Computed values

gaseous VOCl, name: chlorooxovanadium; ωB97X-D3(BJ); V–O distance 1.571 angstrom; V–Cl distance 2.265 angstrom; chlorine–vanadium–oxygen angle 150 °
gaseous VO(NH2)2⁻, triplet, anion of: diamidooxovanadium; ωB97X-D3(BJ); V–O distance 1.631 angstrom; distance from the V centre to the nearest ligand N atom 1.978 angstrom; maximum V–N distance (central atom to ligand) 1.986 angstrom; N–V–N angle 113 °; minimum N-V-O angle 123 °; ∠(N–V–O)_max 124 °
first intermediate in the aqueous cleavage of the V-O bond of VO(OH)2-OVO(OH)2 (a cluster model of V2O5) by F⁻, 3 further explicit waters, etchant at 1 mol/L, a path on which the metal first binds the new group; at this point: with the bond whole and a new group other than water on the metal; B3LYP-D4/C-PCM; V–O(leaving group) distance 1.778 angstrom; new V–F bond length 1.796 angstrom; new bond–leaving group bond angle 110 °